Relaxed structures from a DFT study of Ni on Ge's site at the perfect screw dislocation in Ge (Fd-3m)

They can include metastable forms and reference structures, such as a clean host or a free molecule. Learned potentials proposed many of the starting structures, and made any amorphous part.

The defect in the dipole's cell (Ge575Ni), relaxed in r2SCAN:
576
Lattice="21.2816 -19.7002 2.0054 20.7081 19.7002 -2.014 0 0 16.0607" pbc="T T T"
Ge 30.179 10.239 -0.992
Ge 27.842 9.473 -0.766
Ge 13.867 6.907 -0.659
Ge 13.87 9.367 -0.727
Ge 25.531 6.193 -0.55
Ge 16.185 10.214 -0.586
Ge 23.177 10.286 -0.562
Ge 16.183 12.679 -0.558
Ge 25.488 13.589 -0.604
Ge 18.556 6.142 -0.486
Ge 20.871 6.984 -0.473
Ge 20.858 9.444 -0.521
Ge 23.167 12.748 -0.514
Ge 18.5 13.513 -0.477
Ge 18.592 3.683 -0.337
Ge 18.473 15.972 -0.346
Ge 20.78 16.824 -0.318
Ge 20.712 19.28 -0.065
Ge 16.45 0.379 -0.03
Ge 40.802 0.402 -0.006
Ge 14.192 -0.475 0.052
Ge 5.837 0.47 0.085
Ge 30.093 0.53 0.316
Ge 35.827 3.513 0.329
Ge 25.755 -3.667 0.412
Ge 14.117 -2.941 0.377
Ge 5.712 2.92 0.373
Ge 28.075 -2.822 0.56
Ge 8.046 3.671 0.63
Ge 11.837 -3.878 0.671
Ni 33.684 2.625 0.665
Ge 8.045 6.152 0.732
Ge 11.827 -6.3 0.752
Ge 30.461 -6.96 0.868
Ge 31.376 6.952 0.917
Ge 10.358 9.426 1.008
Ge 31.362 9.419 0.963
Ge 9.476 -6.996 1.09
Ge 10.36 6.957 1.09
Ge 32.776 -6.153 1.219
Ge 29.012 6.275 1.23
Ge 12.695 10.203 1.232
Ge 32.766 -3.666 1.316
Ge 29.013 3.856 1.335
Ge 26.681 10.286 1.293
Ge 7.065 -2.777 1.44
Ge 12.756 2.799 1.406
Ge 15.052 6.11 1.399
Ge 17.361 9.408 1.438
Ge 24.353 9.47 1.427
Ge 26.675 12.755 1.35
Ge 14.998 13.525 1.418
Ge 35.074 -2.851 1.535
Ge 22.046 6.168 1.543
Ge 17.371 6.947 1.493
Ge 24.362 7.01 1.466
Ge 19.68 10.246 1.484
Ge 19.668 12.705 1.524
Ge 21.982 13.547 1.517
Ge 4.75 -3.642 1.562
Ge 26.724 2.916 1.612
Ge 15.074 3.647 1.553
Ge 10.757 -0.57 1.677
Ge 19.768 2.858 1.706
Ge 22.077 3.708 1.685
Ge 21.949 16.005 1.658
Ge 34.946 -0.351 1.825
Ge 26.65 0.453 1.923
Ge 17.543 -0.454 2.039
Ge 24.387 -0.401 2.002
Ge 2.287 0.437 1.983
Ge 12.974 0.369 1.967
Ge 19.845 0.403 1.987
Ge 37.296 0.39 1.975
Ge 6.976 -0.341 2.115
Ge 20.021 -16.842 2.266
Ge 22.333 -15.987 2.294
Ge 22.236 -3.703 2.305
Ge 17.596 -2.913 2.281
Ge 37.157 2.84 2.294
Ge 22.313 -13.53 2.432
Ge 19.947 -7.013 2.441
Ge 15.288 -3.758 2.386
Ge 24.546 -2.849 2.35
Ge 4.537 3.739 2.386
Ge 17.624 -12.805 2.475
Ge 24.631 -12.688 2.51
Ge 17.626 -10.331 2.53
Ge 24.629 -10.227 2.545
Ge 19.951 -9.479 2.485
Ge 15.301 -6.217 2.527
Ge 22.265 -6.165 2.451
Ge 32.583 3.653 2.529
Ge 15.29 -13.69 2.58
Ge 26.954 -6.923 2.622
Ge 10.626 -2.896 2.617
Ge 12.985 -9.503 2.744
Ge 26.948 -9.381 2.686
Ge 12.988 -7.05 2.747
Ge 29.31 -3.651 2.697
Ge 29.292 -6.124 2.816
Ge 9.201 3.008 2.764
Ge 32.515 6.091 2.877
Ge 9.106 0.597 3.048
Ge 30.103 0.632 2.961
Ge 30.178 10.26 3.029
Ge 33.976 -7.039 3.225
Ge 8.301 -6.135 3.167
Ge 11.55 6.118 3.169
Ge 8.316 -3.659 3.284
Ge 30.248 3.045 3.259
Ge 11.555 3.645 3.315
Ge 27.851 7.017 3.299
Ge 13.862 9.406 3.293
Ge 27.846 9.477 3.282
Ge 31.619 -2.88 3.353
Ge 13.873 6.938 3.362
Ge 16.184 10.233 3.42
Ge 23.174 10.277 3.45
Ge 16.171 12.699 3.444
Ge 25.485 13.576 3.397
Ge 36.26 -3.698 3.549
Ge 18.549 6.133 3.526
Ge 25.529 6.201 3.473
Ge 20.866 6.977 3.537
Ge 20.856 9.436 3.49
Ge 23.166 12.737 3.496
Ge 18.493 13.523 3.536
Ge 3.545 -2.838 3.629
Ge 16.268 2.818 3.621
Ge 25.549 3.743 3.608
Ge 38.582 -2.899 3.679
Ge 23.243 2.892 3.718
Ge 18.581 3.672 3.673
Ge 18.465 15.983 3.67
Ge 20.773 16.83 3.698
Ge 38.529 -0.443 3.923
Ge 27.981 -0.333 3.883
Ge 3.378 -0.394 3.98
Ge 21.009 -0.422 4.025
Ge 16.312 0.371 3.992
Ge 23.293 0.437 3.995
Ge 33.956 0.426 4.003
Ge 40.83 0.405 3.979
Ge 20.692 19.284 3.977
Ge 13.993 -0.491 4.102
Ge 5.637 0.457 4.064
Ge 23.512 -16.81 4.272
Ge 18.802 -16.025 4.284
Ge 18.765 -3.735 4.305
Ge 21.072 -2.879 4.282
Ge 31.758 -0.556 4.297
Ge 21.14 -12.725 4.448
Ge 18.788 -6.194 4.443
Ge 25.745 -3.642 4.426
Ge 14.114 -2.941 4.391
Ge 5.71 2.92 4.389
Ge 36.032 3.638 4.416
Ge 18.818 -13.572 4.459
Ge 25.803 -13.505 4.52
Ge 21.133 -10.265 4.495
Ge 23.454 -9.421 4.536
Ge 16.474 -7.036 4.521
Ge 23.45 -6.958 4.485
Ge 28.06 -2.773 4.544
Ge 33.687 2.853 4.544
Ge 14.135 -12.806 4.629
Ge 16.472 -9.499 4.556
Ge 25.771 -6.11 4.582
Ge 11.781 -3.691 4.647
Ge 28.126 -12.688 4.695
Ge 14.159 -10.347 4.698
Ge 28.127 -10.23 4.71
Ge 7.989 3.859 4.685
Ge 11.782 -6.171 4.754
Ge 8 6.278 4.763
Ge 30.465 -6.984 4.891
Ge 31.344 6.971 4.918
Ge 30.456 -9.445 4.965
Ge 10.363 9.429 5.026
Ge 31.349 9.428 4.986
Ge 9.467 -6.973 5.115
Ge 10.355 6.968 5.1
Ge 32.818 -6.289 5.222
Ge 32.828 -3.868 5.296
Ge 29.037 6.154 5.267
Ge 12.692 10.214 5.278
Ge 26.661 10.315 5.307
Ge 7.076 -2.82 5.421
Ge 29.043 3.674 5.364
Ge 15.051 6.095 5.411
Ge 17.36 9.41 5.446
Ge 24.346 9.472 5.446
Ge 26.658 12.77 5.371
Ge 12.768 2.761 5.454
Ge 17.37 6.944 5.506
Ge 24.352 7.012 5.483
Ge 19.683 10.244 5.496
Ge 19.672 12.706 5.533
Ge 15.012 13.492 5.456
Ge 21.99 13.55 5.527
Ge 4.756 -3.663 5.561
Ge 35.104 -2.918 5.58
Ge 26.714 2.923 5.624
Ge 15.085 3.626 5.572
Ge 22.037 6.173 5.558
Ge 9.073 0.549 5.689
Ge 19.759 2.86 5.719
Ge 22.065 3.715 5.698
Ge 21.959 16.011 5.665
Ge 35.179 -0.454 5.9
Ge 26.83 0.473 5.904
Ge 17.54 -0.457 6.004
Ge 6.858 -0.391 5.977
Ge 24.514 -0.39 6.011
Ge 2.285 0.436 6.049
Ge 19.823 0.403 5.974
Ge 37.441 0.38 5.996
Ge 12.857 0.325 6.13
Ge 20.005 -16.843 6.257
Ge 22.324 -15.996 6.292
Ge 22.248 -3.69 6.326
Ge 17.589 -2.913 6.286
Ge 37.263 2.822 6.342
Ge 22.317 -13.537 6.444
Ge 15.284 -3.763 6.404
Ge 24.559 -2.837 6.377
Ge 4.529 3.738 6.393
Ge 17.645 -12.76 6.494
Ge 24.635 -12.695 6.524
Ge 17.646 -10.301 6.548
Ge 19.964 -9.457 6.504
Ge 19.959 -6.997 6.461
Ge 15.3 -6.222 6.533
Ge 22.274 -6.151 6.469
Ge 15.326 -13.601 6.594
Ge 24.628 -10.236 6.559
Ge 26.948 -6.952 6.628
Ge 9.202 2.873 6.63
Ge 12.975 -9.502 6.726
Ge 26.954 -9.419 6.693
Ge 12.979 -7.042 6.71
Ge 29.269 -3.66 6.676
Ge 32.499 3.648 6.72
Ge 29.271 -6.131 6.82
Ge 10.629 -3.023 6.78
Ge 31.722 -0.608 6.937
Ge 32.516 6.119 6.855
Ge 30.17 10.258 7.047
Ge 10.727 -0.613 7.064
Ge 8.28 -6.129 7.195
Ge 31.62 -3.018 7.22
Ge 11.529 6.109 7.178
Ge 33.974 -7.028 7.293
Ge 8.277 -3.66 7.334
Ge 11.513 3.635 7.299
Ge 27.833 7.034 7.268
Ge 13.87 9.364 7.303
Ge 27.837 9.483 7.269
Ge 30.195 2.89 7.397
Ge 13.867 6.906 7.371
Ge 16.188 10.209 7.441
Ge 25.488 13.589 7.427
Ge 18.556 6.145 7.544
Ge 25.523 6.197 7.483
Ge 20.858 9.445 7.509
Ge 23.178 10.286 7.469
Ge 16.187 12.669 7.467
Ge 23.166 12.748 7.516
Ge 36.277 -3.751 7.579
Ge 3.567 -2.842 7.633
Ge 16.289 2.828 7.649
Ge 25.54 3.74 7.627
Ge 20.873 6.985 7.559
Ge 18.502 13.508 7.551
Ge 38.583 -2.908 7.708
Ge 23.234 2.893 7.726
Ge 18.596 3.686 7.695
Ge 18.479 15.966 7.682
Ge 20.784 16.821 7.71
Ge 33.853 0.33 7.86
Ge 38.533 -0.456 7.989
Ge 3.52 -0.393 8.001
Ge 20.983 -0.421 8.015
Ge 27.854 -0.387 8.034
Ge 16.452 0.381 8.001
Ge 23.284 0.435 7.964
Ge 40.814 0.403 8.022
Ge 20.721 19.276 7.963
Ge 14.194 -0.474 8.082
Ge 5.839 0.467 8.113
Ge 23.499 -16.807 8.289
Ge 18.86 -16.023 8.317
Ge 18.757 -3.728 8.317
Ge 21.063 -2.876 8.293
Ge 30.069 0.558 8.313
Ge 25.752 -3.664 8.443
Ge 14.118 -2.939 8.406
Ge 5.708 2.917 8.399
Ge 36.072 3.622 8.418
Ge 18.833 -13.566 8.47
Ge 25.805 -13.504 8.544
Ge 21.147 -12.723 8.461
Ge 21.14 -10.264 8.508
Ge 16.466 -7.033 8.538
Ge 23.451 -6.963 8.501
Ge 18.78 -6.188 8.457
Ge 14.144 -12.778 8.648
Ge 16.47 -9.492 8.571
Ge 23.457 -9.422 8.551
Ge 25.77 -6.126 8.594
Ge 28.069 -2.817 8.587
Ge 33.758 2.758 8.555
Ge 14.144 -10.311 8.712
Ge 11.839 -3.878 8.701
Ge 8.042 3.669 8.657
Ge 28.119 -12.667 8.761
Ge 28.122 -10.213 8.755
Ge 11.827 -6.298 8.783
Ge 8.043 6.149 8.762
Ge 30.459 -6.971 8.898
Ge 31.353 6.969 8.934
Ge 30.46 -9.438 8.979
Ge 10.357 9.421 9.039
Ge 31.36 9.429 8.999
Ge 9.472 -6.984 9.127
Ge 10.358 6.953 9.121
Ge 32.775 -6.168 9.251
Ge 32.775 -3.689 9.349
Ge 28.992 3.863 9.347
Ge 28.999 6.281 9.261
Ge 12.694 10.195 9.263
Ge 26.68 10.289 9.329
Ge 12.756 2.799 9.438
Ge 15.052 6.109 9.43
Ge 26.674 12.757 9.385
Ge 7.066 -2.781 9.473
Ge 17.371 6.947 9.525
Ge 24.363 7.011 9.503
Ge 17.361 9.408 9.47
Ge 24.352 9.472 9.463
Ge 19.68 10.245 9.516
Ge 15.013 13.481 9.462
Ge 21.982 13.546 9.548
Ge 4.749 -3.642 9.592
Ge 35.11 -2.939 9.592
Ge 26.717 2.921 9.636
Ge 15.075 3.647 9.584
Ge 22.047 6.169 9.578
Ge 19.668 12.704 9.556
Ge 10.757 -0.569 9.708
Ge 19.773 2.86 9.743
Ge 22.085 3.71 9.725
Ge 21.948 16.004 9.69
Ge 34.992 -0.494 9.878
Ge 24.38 -0.398 10.031
Ge 2.293 0.437 10.012
Ge 12.974 0.37 9.997
Ge 19.847 0.405 10.019
Ge 37.309 0.37 9.998
Ge 26.638 0.456 9.95
Ge 17.545 -0.452 10.07
Ge 6.975 -0.343 10.146
Ge 20.037 -16.842 10.29
Ge 22.341 -15.986 10.319
Ge 22.237 -3.7 10.336
Ge 17.597 -2.911 10.311
Ge 15.289 -3.756 10.416
Ge 24.542 -2.845 10.38
Ge 37.264 2.819 10.365
Ge 4.54 3.737 10.416
Ge 22.317 -13.528 10.461
Ge 17.652 -12.769 10.506
Ge 24.631 -12.687 10.54
Ge 19.963 -9.463 10.515
Ge 19.954 -7.003 10.471
Ge 22.268 -6.158 10.481
Ge 15.332 -13.611 10.6
Ge 17.645 -10.307 10.56
Ge 24.631 -10.227 10.575
Ge 15.301 -6.214 10.557
Ge 10.626 -2.897 10.648
Ge 26.948 -9.382 10.715
Ge 26.954 -6.923 10.65
Ge 29.311 -3.654 10.719
Ge 32.558 3.63 10.707
Ge 12.986 -9.501 10.773
Ge 12.99 -7.05 10.777
Ge 29.291 -6.127 10.842
Ge 9.198 3.007 10.793
Ge 30.103 0.593 10.95
Ge 32.552 6.097 10.856
Ge 9.104 0.596 11.078
Ge 30.187 10.241 11.075
Ge 8.302 -6.138 11.208
Ge 11.548 6.116 11.201
Ge 33.979 -7.051 11.257
Ge 8.316 -3.661 11.321
Ge 30.213 3 11.259
Ge 11.552 3.644 11.346
Ge 27.858 7.015 11.337
Ge 13.862 9.402 11.326
Ge 27.849 9.475 11.317
Ge 31.622 -2.888 11.375
Ge 13.872 6.935 11.394
Ge 25.483 13.577 11.431
Ge 25.535 6.199 11.51
Ge 20.854 9.437 11.522
Ge 16.187 10.222 11.462
Ge 23.173 10.278 11.483
Ge 16.177 12.684 11.49
Ge 23.164 12.738 11.529
Ge 36.286 -3.764 11.592
Ge 18.548 6.134 11.559
Ge 20.865 6.977 11.571
Ge 18.494 13.518 11.571
Ge 38.591 -2.914 11.71
Ge 3.544 -2.839 11.661
Ge 16.268 2.818 11.653
Ge 18.581 3.673 11.706
Ge 25.579 3.742 11.653
Ge 18.467 15.978 11.706
Ge 20.773 16.827 11.733
Ge 23.263 2.892 11.76
Ge 38.542 -0.458 11.949
Ge 27.977 -0.341 11.898
Ge 3.379 -0.394 12.012
Ge 16.313 0.371 12.023
Ge 23.297 0.437 12.03
Ge 33.986 0.363 12.005
Ge 40.84 0.399 12.007
Ge 20.691 19.281 12.012
Ge 13.992 -0.491 12.133
Ge 21.011 -0.42 12.058
Ge 5.637 0.456 12.096
Ge 23.516 -16.811 12.301
Ge 18.864 -16.031 12.334
Ge 18.767 -3.732 12.336
Ge 21.073 -2.877 12.312
Ge 31.762 -0.564 12.306
Ge 14.114 -2.941 12.421
Ge 5.709 2.92 12.421
Ge 36.088 3.625 12.44
Ge 18.83 -13.571 12.49
Ge 21.146 -12.723 12.48
Ge 21.139 -10.262 12.525
Ge 23.453 -6.955 12.514
Ge 18.79 -6.191 12.473
Ge 25.745 -3.642 12.452
Ge 25.804 -13.505 12.55
Ge 16.478 -9.493 12.585
Ge 23.458 -9.418 12.567
Ge 16.476 -7.033 12.551
Ge 25.773 -6.109 12.611
Ge 28.06 -2.776 12.565
Ge 33.776 2.781 12.611
Ge 14.169 -12.796 12.664
Ge 28.125 -12.689 12.726
Ge 14.165 -10.339 12.729
Ge 28.127 -10.231 12.739
Ge 11.78 -3.693 12.678
Ge 7.989 3.858 12.716
Ge 11.783 -6.174 12.785
Ge 7.999 6.279 12.794
Ge 30.464 -6.985 12.919
Ge 30.455 -9.447 12.995
Ge 31.391 6.889 12.964
Ge 31.374 9.378 13.022
Ge 10.355 6.969 13.131
Ge 10.362 9.431 13.056
Ge 9.473 -6.984 13.156
Ge 32.817 -6.295 13.25
Ge 32.827 -3.874 13.323
Ge 29.058 6.138 13.296
Ge 12.691 10.215 13.309
Ge 26.662 10.312 13.34
Ge 29.125 3.663 13.423
Ge 15.05 6.094 13.442
Ge 26.659 12.768 13.402
Ge 7.075 -2.819 13.454
Ge 12.765 2.76 13.484
Ge 17.369 6.941 13.541
Ge 24.354 7.011 13.516
Ge 17.361 9.405 13.484
Ge 24.346 9.471 13.476
Ge 19.682 10.244 13.529
Ge 15.008 13.497 13.495
Ge 4.755 -3.662 13.595
Ge 35.115 -2.959 13.598
Ge 15.082 3.625 13.603
Ge 22.039 6.172 13.589
Ge 19.672 12.705 13.567
Ge 21.989 13.551 13.56
Ge 9.072 0.549 13.721
Ge 26.766 2.913 13.675
Ge 22.072 3.713 13.731
Ge 21.959 16.012 13.7
Ge 19.762 2.859 13.75
Ge 35.192 -0.507 13.919
Ge 26.852 0.463 13.938
Ge 17.539 -0.458 14.036
Ge 6.857 -0.389 14.011
Ge 24.525 -0.389 14.042
Ge 19.824 0.402 14.006
Ge 37.442 0.376 14.007
Ge 2.285 0.434 14.083
Ge 12.855 0.324 14.161
Ge 20.037 -16.85 14.305
Ge 22.345 -15.997 14.334
Ge 17.588 -2.914 14.317
Ge 15.283 -3.764 14.435
Ge 22.251 -3.689 14.356
Ge 24.565 -2.837 14.407
Ge 37.246 2.812 14.407
Ge 4.536 3.739 14.43
Ge 22.321 -13.537 14.475
Ge 17.652 -12.762 14.524
Ge 19.966 -9.457 14.533
Ge 19.96 -6.996 14.49
Ge 22.276 -6.15 14.499
Ge 15.338 -13.611 14.634
Ge 24.638 -12.693 14.556
Ge 17.649 -10.301 14.578
Ge 24.631 -10.232 14.589
Ge 15.3 -6.225 14.564
Ge 26.959 -9.414 14.724
Ge 12.978 -7.044 14.742
Ge 26.953 -6.945 14.658
Ge 29.277 -3.642 14.7
Ge 9.201 2.874 14.662
Ge 12.982 -9.507 14.758
Ge 29.28 -6.12 14.849
Ge 10.628 -3.023 14.81
Ge 31.758 -0.574 14.948
Ge 32.708 3.488 14.889
Ge 32.568 6.026 14.927
Ge 10.726 -0.613 15.094
Ge 8.28 -6.132 15.226
Ge 31.636 -2.994 15.244
Ge 11.528 6.11 15.208
Ge 33.971 -7.025 15.324
Ge 11.512 3.636 15.33
Ge 27.846 7.022 15.299
Ge 8.278 -3.66 15.366
Ge 30.272 2.854 15.495
Ge 36.27 -3.737 15.62
Ge 38.58 -2.902 15.74
Ge 3.565 -2.841 15.666
Ge 16.285 2.827 15.677
Ge 25.56 3.736 15.658
Ge 33.897 0.509 15.762
Ge 23.245 2.889 15.755
Ge 3.518 -0.392 16.035
Ge 20.987 -0.422 16.046
Ge 38.516 -0.449 16.018
Ge 23.292 0.432 15.995
Ge 27.87 -0.394 16.069
Ge 23.508 -16.808 16.329
Ge 18.757 -3.728 16.348
Ge 21.065 -2.878 16.323
Ge 18.853 -16.034 16.351
Ge 18.825 -13.577 16.504
Ge 21.144 -12.728 16.492
Ge 21.135 -10.268 16.538
Ge 23.449 -6.965 16.53
Ge 18.78 -6.191 16.487
Ge 25.807 -13.502 16.575
Ge 16.471 -9.497 16.602
Ge 23.455 -9.425 16.581
Ge 16.465 -7.034 16.569
Ge 25.771 -6.129 16.625
Ge 14.158 -12.786 16.691
Ge 14.145 -10.313 16.746
Ge 28.122 -12.664 16.792
Ge 28.125 -10.208 16.786
Ge 30.462 -9.431 17.01
